{"compound": "LaPt4Au8", "space_group": "#139", "system": "silver at the platinum position, x_Ag = 6.25%", "method": "r2SCAN meta-GGA", "lattice parameter a [angstrom]": 9.235, "unit-cell edge length c [angstrom]": 5.671, "mean dopant–neighbour distance over the 10 closest atoms [angstrom]": 2.803, "atomic volume change ΔΩ/Ω0 [%]": 0.203}
{"compound": "CsNaSb", "space_group": "I4/mmm", "system": "(100) surface, 8.2 Å film", "method": "r2SCAN+rVV10", "density of states within about 0.2 eV of the Fermi energy [states/eV per atom]": 0.702}